Calculated properties

[PBEsol] Mg4Sb2O in I4/mmm: lowest optical phonon at the zone centre (negative if imaginary) = 84.24 cm⁻¹